crystal & symmetry & case & functional & remark & highest optical phonon frequency at Γ [cm^-1] \\
\hline
Ba3LaO4 & C2/m, No. 12 & under biaxial strain of -1.5% in the (001) plane & DFT-PBEsol & without LO-TO splitting & 373 \\
Ti6NbMoC4 & R3m, No. 160 & - & DFT-PBEsol & without LO-TO splitting & 737 \\
Bi3InS6 & R3m & +3% biaxial strain in the (0001) plane & rVV10 & without LO-TO splitting & 240 \\
L10 MnAl & - & under biaxial strain of -0.8% in the (110) plane & DFT-PBEsol & without LO-TO splitting & 350 \\
Cu2SiS3 & Cmc2_1, No. 36 & under uniaxial strain of +2% in the [100] direction, other dimensions fixed & DFT-PBEsol & without LO-TO splitting & 528 \\
V5Au & Cmmm & - & DFT-HSE06 & without LO-TO splitting & 320 \\
ordered CdSe0.6Te0.4 & R3m, No. 160 & - & bond-order (force field) & without LO-TO splitting & 217 \\
In3GaN2SbP & Cm, No. 8 & - & DFT-PBEsol & without LO-TO splitting & 529 \\
NaAgGa2Te4 & I-4, No. 82 & under biaxial strain of -2.25% in the (001) plane & DFT-PBEsol & without LO-TO splitting & 204 \\
Cu2PbSe2Te & Imm2, No. 44 & - & PET-MAD-S 1.6 (machine-learned potential) & without LO-TO splitting & 201 \\
Mg3Pb4S7 & R-3m, No. 166 & +2.25% [0001] uniaxial strain & PET-MAD-S 1.6 (machine-learned potential) & without LO-TO splitting & 331 \\
BaCu2Al & R-3m & +2.25% uniaxial strain along [0001] & DFT-HSE06 & without LO-TO splitting & 295 \\